- electron-induced dipolar dissociation of gaseous MoF₃(NH₂) into MoF₃⁺ and NH₂⁻: B2GP-PLYP-D3(BJ)//ωB97X-D3(BJ) (remark: not checked against measurements) thermochemical threshold at 0 K 11.77 eV
- gas-phase dissociative ionization e⁻ + Hf(NMe2)2(OMe) → Hf(NMe2)2⁺ + OCH3 + 2 e⁻: PBE0-D3(BJ)//ωB97X-D3(BJ) (remark: not checked against measurements) thermochemical threshold at 0 K 10.51 eV
- gas-phase ion-pair formation e⁻ + Ir(acac)(CO)2 → Ir(acac)(CO)⁻ + CO⁺ + e⁻, acac: acetylacetonato: ωB97M-V//ωB97X-D3(BJ) (remark: not checked against measurements) thermochemical threshold at 0 K 15.46 eV
- gas-phase dissociative ionization e⁻ + SeMe(SH) → Se(SH)⁺ + CH3 + 2 e⁻: r2SCAN-D4//ωB97X-D3(BJ) (remark: not checked against measurements; a ground state's spin is unsure) thermochemical threshold at 0 K 11.18 eV
- gas-phase dissociative electron attachment e⁻ + AcOMe → CH3OC(O)CH2⁻ + H, parent molecule: methyl acetate: ωB97M-V//ωB97X-D3(BJ) (remark: not checked against measurements) thermochemical threshold at 0 K 2.54 eV
- electron-induced heterolytic cleavage GeBr₂I → GeBr₂⁺ + I⁻ in the gas phase: ωB97M-V//ωB97X-D3(BJ) (remark: not checked against measurements) thermochemical threshold at 0 K 7.47 eV
- dissociative electron attachment to gas-phase IrF₅ yielding IrF₄⁻ + F: CCSD(T)//ωB97X-D3(BJ) (remark: not checked against measurements) thermochemical threshold at 0 K -2.46 eV
- the gas-phase ion-pair formation e⁻ + AsH2(SH) → AsH(SH)⁺ + H⁻ + e⁻: ωB97M-V//ωB97X-D3(BJ) (remark: not checked against measurements) thermochemical threshold at 0 K 10.12 eV
- gas-phase dissociative ionization e⁻ + SiCl3(dmp) → SiCl2(dmp)⁺ + Cl + 2 e⁻, dmp: 3-dimethylaminopropyl: PBE0-D3(BJ)//ωB97X-D3(BJ) (remark: not checked against measurements) thermochemical threshold at 0 K 9.02 eV
- gas-phase dissociative ionization e⁻ + Ru(PhEt)(dmbd) → Ru(PhEt) + dmbd⁺ + 2 e⁻, PhEt: ethylbenzene, dmbd: 2,3-dimethylbutadiene: B2GP-PLYP-D3(BJ)//ωB97X-D3(BJ) (remark: not checked against measurements; the double hybrid and the other functionals disagree) thermochemical threshold at 0 K 12.59 eV
- gas-phase dissociative ionization e⁻ + TeMe(NCO) → TeMe⁺ + NCO + 2 e⁻: ωB97M-V//ωB97X-D3(BJ) (remark: not checked against measurements) thermochemical threshold at 0 K 10.87 eV
- the gas-phase dissociative ionization e⁻ + Si(SiCl3)Cl2 → Si(SiCl3)Cl⁺ + Cl + 2 e⁻: PBE0-D3(BJ)//ωB97X-D3(BJ) (remark: not checked against measurements) thermochemical threshold at 0 K 11.96 eV
- dissociative ionization of gas-phase HfCl₂I by electron impact to give HfCl₂⁺ + I + 2e⁻: PBE0-D3(BJ)//ωB97X-D3(BJ) (remark: not checked against measurements) thermochemical threshold at 0 K 11.16 eV
- dissociative ionization of gaseous MoClBr into MoBr + Cl⁺ + 2 e⁻ by electron impact: CCSD(T)//ωB97X-D3(BJ) (remark: not checked against measurements) thermochemical threshold at 0 K 16.78 eV
- gas-phase dissociative ionization e⁻ + Hf(OiPr)3 → Hf(OiPr)2⁺ + OiPr + 2 e⁻: ωB97M-V//ωB97X-D3(BJ) (remark: not checked against measurements) thermochemical threshold at 0 K 10.94 eV
- gas-phase ion-pair formation e⁻ + AlH2(OEt) → AlH(OEt)⁺ + H⁻ + e⁻: ωB97M-V//ωB97X-D3(BJ) (remark: not checked against measurements) thermochemical threshold at 0 K 9.51 eV
- the gas-phase ion-pair formation e⁻ + SnMe(NH2)3 → Sn(NH2)3⁺ + CH3⁻ + e⁻: PBE0-D3(BJ)//ωB97X-D3(BJ) (remark: not checked against measurements; a structure keeps a stray imaginary mode) thermochemical threshold at 0 K 9.35 eV
- the gas-phase dissociative electron attachment e⁻ + Zr(OH)3 → Zr(OH)2⁻ + OH: ωB97M-V//ωB97X-D3(BJ) (remark: not checked against measurements) thermochemical threshold at 0 K 5.09 eV
- the gas-phase ion-pair formation e⁻ + SiF3(OSiMe3) → SiF2(OSiMe3)⁺ (rearranged) + F⁻ + e⁻: B2GP-PLYP-D3(BJ)//ωB97X-D3(BJ) (remark: not checked against measurements) thermochemical threshold at 0 K 9.54 eV
- dissociative ionization of gas-phase SFCl by electron impact to give SF⁺ + Cl + 2e⁻: B2GP-PLYP-D3(BJ)//ωB97X-D3(BJ) (remark: not checked against measurements) thermochemical threshold at 0 K 12.73 eV
- gas-phase ion-pair formation e⁻ + Zr(allyl)Cl3 → Zr(allyl)Cl2⁺ + Cl⁻ + e⁻: ωB97M-V//ωB97X-D3(BJ) (remark: not checked against measurements) thermochemical threshold at 0 K 7.72 eV
- the gas-phase dissociative ionization e⁻ + GeH3I → GeH3⁺ + I + 2 e⁻: B2GP-PLYP-D3(BJ)//ωB97X-D3(BJ) (remark: not checked against measurements) thermochemical threshold at 0 K 10.75 eV
- reaction ZnH(SH)(g) + e⁻ → ZnH(g) + SH⁻(g): B2GP-PLYP-D3(BJ)//ωB97X-D3(BJ) (remark: not checked against measurements) thermochemical threshold at 0 K 1.44 eV
- the gas-phase dissociative ionization e⁻ + AlCl3(C2H4) → AlCl3⁺ + C2H4 + 2 e⁻: PBE0-D3(BJ)//ωB97X-D3(BJ) (remark: not checked against measurements) thermochemical threshold at 0 K 11.81 eV